First-principles data

Calculations on cubic O<sub>3</sub>Re (under biaxial strain of -2% in the (111) plane) with SevenNet-0 (machine-learned potential) yield an energy relative to the unstrained cell of 10.79 meV/atom and a mean in-plane stress, positive in tension of -6.402 GPa.
With GFN1-xTB (tight binding), we obtain for B<sub>2</sub>NP (P-4m2, No. 115) ([001] axis strained uniaxially by +4.5%) an energy relative to the unstrained cell of 21.74 meV/atom and a uniaxial stress, positive in tension of 17.69 GPa.
With GGA-PBEsol, we obtain for rhombohedral Sb ([1-100] axis strained uniaxially by +0.5%) an energy relative to the unstrained cell of 0.141 meV/atom and a uniaxial stress, positive in tension of 0.289 GPa.
Calculations on zinc-blende BeSe (F-43m, No. 216) ([111] axis strained uniaxially by -0.75%) with GFN1-xTB (tight binding) yield an energy relative to the unstrained cell of 0.589 meV/atom and a uniaxial stress, positive in tension of -1.504 GPa.
With GGA-PBEsol, we obtain for AlBN<sub>2</sub> (R3m, No. 160) (under biaxial strain of +1.6% in the (0001) plane, other dimensions fixed) an energy relative to the unstrained cell of 7.545 meV/atom and a mean in-plane stress, positive in tension of 9.020 GPa.
With GGA-PBE, we obtain for Ge (under biaxial strain of +0.75% in the (001) plane) an energy relative to the unstrained cell of 0.945 meV/atom and a mean in-plane stress, positive in tension of 0.810 GPa.
With PET-OMAD-S (machine-learned potential), we obtain for rock-salt LaS (Fm-3m, No. 225) (under biaxial strain of +1% in the (001) plane) an energy relative to the unstrained cell of 3.582 meV/atom and a mean in-plane stress, positive in tension of 2.377 GPa.
Calculations on GeSSe (P3m1, No. 156) ([0001] axis strained uniaxially by -1%) with r2SCAN+D3(BJ) yield an energy relative to the unstrained cell of 0.332 meV/atom and a uniaxial stress, positive in tension of -0.305 GPa.
With GGA-PBE, we obtain for cubic KO<sub>3</sub>Ta (under biaxial strain of -3.6% in the (001) plane, other dimensions fixed) an energy relative to the unstrained cell of 60.08 meV/atom and a mean in-plane stress, positive in tension of -22.61 GPa.
Calculations on tetragonal BaO2 (I4/mmm) (+1.2% biaxial strain in the (001) plane) with GGA-PBEsol yield an energy relative to the unstrained cell of 2.243 meV/atom and a mean in-plane stress, positive in tension of 2.104 GPa.
With PET-OMat-S (machine-learned potential), we obtain for marcasite-type FeSe<sub>2</sub> (Pnnm, No. 58) (+2% strain along the [001] axis, no transverse cell relaxation) an energy relative to the unstrained cell of 4.914 meV/atom and a uniaxial stress, positive in tension of 4.609 GPa.
With rigid-ion Morse (force field), we obtain for rutile GeO<sub>2</sub> (P4<sub>2</sub>/mnm, No. 136) (under biaxial strain of +1.5% in the (100) plane) an energy relative to the unstrained cell of 6.839 meV/atom and a mean in-plane stress, positive in tension of 7.628 GPa.
Calculations on hexagonal Na3Sb (P63/mmc) (+2% biaxial strain in the (0001) plane) with PET-OMat-S (machine-learned potential) yield an energy relative to the unstrained cell of 3.627 meV/atom and a mean in-plane stress, positive in tension of 0.920 GPa.
With Stillinger-Weber (force field), we obtain for zinc-blende SZn (+6.75% [001]/[110] shear strain) an energy relative to the unstrained cell of 7.862 meV/atom and a shear stress of 2.137 GPa.
With PET-OMAD-S (machine-learned potential), we obtain for BeTe (F-43m, No. 216) (under biaxial strain of +2.25% in the (001) plane, other dimensions fixed) an energy relative to the unstrained cell of 9.052 meV/atom and a mean in-plane stress, positive in tension of 2.774 GPa.
Calculations on Al<sub>2</sub>N<sub>3</sub>Sc (I-4m2, No. 119) ([110] axis strained uniaxially by -0.5%) with SevenNet-0 (machine-learned potential) yield an energy relative to the unstrained cell of 0.107 meV/atom and a uniaxial stress, positive in tension of -0.567 GPa.
Calculations on antifluorite Li<sub>2</sub>S ([111] axis strained uniaxially by -2%) with GGA-PBEsol yield an energy relative to the unstrained cell of 1.751 meV/atom and a uniaxial stress, positive in tension of -1.679 GPa.
Calculations on zinc-blende BP (under biaxial strain of +3% in the (001) plane, other dimensions fixed) with GGA-PBEsol yield an energy relative to the unstrained cell of 25.91 meV/atom and a mean in-plane stress, positive in tension of 11.34 GPa.
Calculations on ceria (CeO<sub>2</sub>) (Fm-3m, No. 225) ([111] axis strained uniaxially by +1%) with SevenNet-0 (machine-learned potential) yield an energy relative to the unstrained cell of 0.507 meV/atom and a uniaxial stress, positive in tension of 1.194 GPa.
Calculations on V (Im-3m, No. 229) (under biaxial strain of -0.75% in the (110) plane) with MEAM (force field) yield an energy relative to the unstrained cell of 1.023 meV/atom and a mean in-plane stress, positive in tension of -1.577 GPa.
Calculations on fluorite-type AuGa<sub>2</sub> (under biaxial strain of +3% in the (001) plane, other dimensions fixed) with PET-OMat-S (machine-learned potential) yield an energy relative to the unstrained cell of 17.59 meV/atom and a mean in-plane stress, positive in tension of 3.798 GPa.
With PET-MAD-S 1.6 (machine-learned potential), we obtain for ordered AlP<sub>0.5</sub>As<sub>0.5</sub> (P-4m2, No. 115) (under biaxial strain of +2% in the (001) plane, other dimensions fixed) an energy relative to the unstrained cell of 8.577 meV/atom and a mean in-plane stress, positive in tension of 3.048 GPa.
Calculations on B3 OZn ([001] axis strained uniaxially by +1%) with Tersoff (force field) yield an energy relative to the unstrained cell of 0.419 meV/atom and a uniaxial stress, positive in tension of 1.198 GPa.
Calculations on BaHgO2 (R-3m) (-1% biaxial strain in the (0001) plane) with SCAN yield an energy relative to the unstrained cell of 1.184 meV/atom and a mean in-plane stress, positive in tension of -0.642 GPa.
Calculations on ordered Ge<sub>0.5</sub>Si<sub>0.5</sub>C (P-4m2, No. 115) (under biaxial strain of -2% in the (100) plane) with PET-OMat-S+D3(BJ) (machine-learned potential) yield an energy relative to the unstrained cell of 13.99 meV/atom and a mean in-plane stress, positive in tension of -10.43 GPa.
With PET-OMat-S (machine-learned potential), we obtain for InN (under biaxial strain of -1.6% in the (0001) plane) an energy relative to the unstrained cell of 6.187 meV/atom and a mean in-plane stress, positive in tension of -3.990 GPa.
Calculations on AlB<sub>2</sub>N<sub>3</sub> (I-4m2, No. 119) (under biaxial strain of -0.8% in the (001) plane) with MS2 yield an energy relative to the unstrained cell of 2.177 meV/atom and a mean in-plane stress, positive in tension of -5.287 GPa.
Calculations on β-LiAl (Fd-3m) (-1% uniaxial strain along [110]) with PET-OMat-S (machine-learned potential) yield an energy relative to the unstrained cell of 0.399 meV/atom and a uniaxial stress, positive in tension of -0.809 GPa.
With PET-MAD-S 1.6 (machine-learned potential), we obtain for GeMgN<sub>2</sub> (P3m1, No. 156) (under biaxial strain of -0.8% in the (0001) plane) an energy relative to the unstrained cell of 1.609 meV/atom and a mean in-plane stress, positive in tension of -2.748 GPa.
Calculations on SeZn (under biaxial strain of +2% in the (111) plane, other dimensions fixed) with GGA-PBEsol yield an energy relative to the unstrained cell of 7.461 meV/atom and a mean in-plane stress, positive in tension of 2.891 GPa.
Calculations on GaN (-3% strain along the [0001] axis, no transverse cell relaxation) with Stillinger-Weber (force field) yield an energy relative to the unstrained cell of 12.09 meV/atom and a uniaxial stress, positive in tension of -11.38 GPa.
With BKS (force field), we obtain for β-cristobalite SiO2 (I-42d) (-3% biaxial strain in the (110) plane) an energy relative to the unstrained cell of 6.285 meV/atom and a mean in-plane stress, positive in tension of -1.903 GPa.